Task: estimate the DFT (PBEsol) result for Li2PdGa [F-43m].
Answer: minimum optical phonon frequency ω_min at the Γ point (imaginary modes negative) 159.3 cm⁻¹

Task: estimate the SevenNet-l3i5 (machine-learned potential) result for RbMg2BO3F2 [R32, No. 155].
Answer: minimum optical phonon frequency ω_min at the Γ point (imaginary modes negative) 38.71 cm⁻¹

Q: What does DFT (PBE) give for WNiCuAl [P4mm]?
A: The minimum optical phonon frequency ω_min at the Γ point (imaginary modes negative) is 131.6 cm⁻¹.

Task: estimate the PET-MAD-S 1.6 (machine-learned potential) result for Sb2CS [R3m, No. 160].
Answer: minimum optical phonon frequency ω_min at the Γ point (imaginary modes negative) 29.27 cm⁻¹

Q: What does DFT (PBE) give for GaBP2 [R3m, No. 160] (under biaxial strain of +1% in the (0001) plane)?
A: The minimum optical phonon frequency ω_min at the Γ point (imaginary modes negative) is 129.1 cm⁻¹.

Q: What does DFT (PBEsol) give for LaLuO3 [P3m1, No. 156]?
A: The minimum optical phonon frequency ω_min at the Γ point (imaginary modes negative) is 100.0 cm⁻¹, the average high-frequency dielectric constant is 4.605, the mean long-wavelength refractive index is 2.146 and the birefringence Δn (ne − no) is -0.033.

Q: What does rev-vdW-DF2 give for a freestanding sheet of WMoS4?
A: The minimum optical phonon frequency ω_min at the Γ point (imaginary modes negative) is 145.0 cm⁻¹.

Task: estimate the SevenNet-0 (machine-learned potential) result for Hf3Nb3CrN7 [Cm].
Answer: minimum optical phonon frequency ω_min at the Γ point (imaginary modes negative) 62.84 cm⁻¹

Task: estimate the DFT (PBE) result for Cd3ZnSe2Te2 [P3m1, No. 156] ([0001] axis strained uniaxially by -1.5%).
Answer: minimum optical phonon frequency ω_min at the Γ point (imaginary modes negative) 22.81 cm⁻¹

Task: estimate the DFT (PBEsol) result for Cd2SSe [P-4m2, No. 115] (+2.4% shear, axes [100] and [001]).
Answer: minimum optical phonon frequency ω_min at the Γ point (imaginary modes negative) 46.66 cm⁻¹

Task: estimate the DFT (LDA) result for Sn2GeSi [P3m1] (-0.75% biaxial strain in the (0001) plane).
Answer: minimum optical phonon frequency ω_min at the Γ point (imaginary modes negative) 44.45 cm⁻¹

Task: estimate the PET-MAD-S 1.6 (machine-learned potential) result for Zn2PdAl [F-43m, No. 216].
Answer: minimum optical phonon frequency ω_min at the Γ point (imaginary modes negative) 99.34 cm⁻¹

Task: estimate the SevenNet-l3i5 (machine-learned potential) result for CdHg4Te5 [Imm2].
Answer: minimum optical phonon frequency ω_min at the Γ point (imaginary modes negative) 19.00 cm⁻¹

Q: What does MACE-MPA-0 (machine-learned potential) give for NaAlGe [F-43m, No. 216]?
A: The minimum optical phonon frequency ω_min at the Γ point (imaginary modes negative) is 229.6 cm⁻¹.

Task: estimate the rigid-ion Morse (force field) result for ZnSnO3 [R32, No. 155].
Answer: minimum optical phonon frequency ω_min at the Γ point (imaginary modes negative) 114.2 cm⁻¹

Task: estimate the PBE+D3 result for tetragonal SnO (under biaxial strain of -0.75% in the (001) plane).
Answer: minimum optical phonon frequency ω_min at the Γ point (imaginary modes negative) 104.3 cm⁻¹

Q: What does MACE-MPA-0 (machine-learned potential) give for Nb2RuNiSi2 [R-3m, No. 166]?
A: The minimum optical phonon frequency ω_min at the Γ point (imaginary modes negative) is 90.65 cm⁻¹.

Q: What does revPBE give for NaNbS2 [P63/mmc]?
A: The minimum optical phonon frequency ω_min at the Γ point (imaginary modes negative) is 48.47 cm⁻¹.

Q: What does optB88-vdW give for AsPS3 [C2/m, No. 12] (lattice parameters set to AsPSe3 values)?
A: The minimum optical phonon frequency ω_min at the Γ point (imaginary modes negative) is -167.7 cm⁻¹.

Measurements on unstrained AgI (sphalerite, F-43m) find a refractive index of 2.22 (at 589 nm). Measurements on unstrained AgI (zincblende, F-43m) find an electronic permittivity of 4.9.
Q: What does DFT (PBE) give for zinc-blende AgI (under biaxial strain of +1.5% in the (001) plane)?
A: The minimum optical phonon frequency ω_min at the Γ point (imaginary modes negative) is 85.54 cm⁻¹, the average high-frequency dielectric constant is 5.101 and the mean long-wavelength refractive index is 2.258.

Task: estimate the SevenNet-0 (machine-learned potential) result for CrNbO4 [Imm2, No. 44].
Answer: minimum optical phonon frequency ω_min at the Γ point (imaginary modes negative) 60.31 cm⁻¹

Q: What does PET-OMAD-S (machine-learned potential) give for GaAlSb2 [P3m1] (-0.5% biaxial strain in the (10-10) plane)?
A: The minimum optical phonon frequency ω_min at the Γ point (imaginary modes negative) is 29.46 cm⁻¹.

Q: What does DFT (PBEsol) give for YGaN2 [R-3m]?
A: The minimum optical phonon frequency ω_min at the Γ point (imaginary modes negative) is 90.54 cm⁻¹, the average high-frequency dielectric constant is 9.046 and the mean long-wavelength refractive index is 3.008.

Task: estimate the PET-OMAD-S+D3(BJ) (machine-learned potential) result for ε-InSe.
Answer: minimum optical phonon frequency ω_min at the Γ point (imaginary modes negative) 23.72 cm⁻¹

Measurements on unstrained ZnS (cubic, F-43m) find an electronic permittivity of 5.13. Measurements on unstrained ZnS (sphalerite, F-43m) find a refractive index of 2.368 (visible).
Q: What does DFT (LDA) give for sphalerite (ZnS) (under biaxial strain of +2% in the (001) plane)?
A: The minimum optical phonon frequency ω_min at the Γ point (imaginary modes negative) is 280.6 cm⁻¹, the average high-frequency dielectric constant is 6.146 and the mean long-wavelength refractive index is 2.479.

Q: What does DFT (PBE) give for Bi2PtSnO6 [R-3, No. 148] (remark: doubtful: it relaxed to a cell whose proportions differ from the given one's by over 8%)?
A: The minimum optical phonon frequency ω_min at the Γ point (imaginary modes negative) is 39.41 cm⁻¹.

Task: estimate the DFT (PBEsol) result for KInSn [F-43m, No. 216].
Answer: minimum optical phonon frequency ω_min at the Γ point (imaginary modes negative) 118.2 cm⁻¹

Task: estimate the PBEsol+D3(BJ) result for Mg2ZnO3 [P-3m1] (-0.5% uniaxial strain along [0001]).
Answer: minimum optical phonon frequency ω_min at the Γ point (imaginary modes negative) 149.6 cm⁻¹, average high-frequency dielectric constant 3.747, mean long-wavelength refractive index 1.936 and birefringence Δn (ne − no) -0.023

Q: What does MACE-MPA-0 (machine-learned potential) give for ZrVN2 [P4/mmm, No. 123] (remark: not the ground state)?
A: The minimum optical phonon frequency ω_min at the Γ point (imaginary modes negative) is 99.26 cm⁻¹.

Task: estimate the rev-vdW-DF2 result for InBN2 [P-6m2, No. 187].
Answer: minimum optical phonon frequency ω_min at the Γ point (imaginary modes negative) -275.5 cm⁻¹

Q: What does SevenNet-l3i5 (machine-learned potential) give for Zr2MoN3 [Immm]?
A: The minimum optical phonon frequency ω_min at the Γ point (imaginary modes negative) is -126.7 cm⁻¹.

Q: What does rigid-ion Morse (force field) give for MgSiO3 [Cm, No. 8]?
A: The minimum optical phonon frequency ω_min at the Γ point (imaginary modes negative) is -155.5 cm⁻¹.